r²SCAN on r²SCAN+rVV10 geometries run on unsupported (011) nanosheet comprising 8 cationic layers of m-Hf0.5Zr0.5O2 (P21/c), cations ordered in alternating Hf and Zr planes, 1 HF per surface, in-plane cell area 38 Å² (remark: not checked against measurements) finished: E_surf (mean of both faces, relative to the crystal and free HF at 0 K) = 0.44 J/m^2, total energy referenced to the bulk monoclinic (P21/c) crystal and isolated HF molecules at T = 0 K = 128.7 meV per cation, ΔE_ads per HF vs. the bare slab (exothermic if negative) = -2.880 eV
r²SCAN on r²SCAN+rVV10 geometries run on freestanding HfO2 membrane with (001) faces and 6 cation layers, derived from the tetragonal P42/nmc polymorph, H2O adsorbed on both surfaces at 4 per 25 Å² each, indexed to lattice parameters 3.6, 3.6 and 5.2 Å (remark: the same calculation in r2SCAN+rVV10 missed its lab check; it may have no barrier to the lower form; only metastable) finished: E_surf (mean of both faces, relative to the crystal and free H2O at 0 K) = -0.78 J/m^2
RPBE on rescaled PBEsol geometries run on Pt (space group Fm-3m, cubic), (501) slab, vicinal to (100), no surface reconstruction (remark: not checked against measurements) finished: E_surf = 1.63 J/m^2 [expt.: Pt (Fm-3m): mean surface energy = 2.28 J/m² (at the melting point)]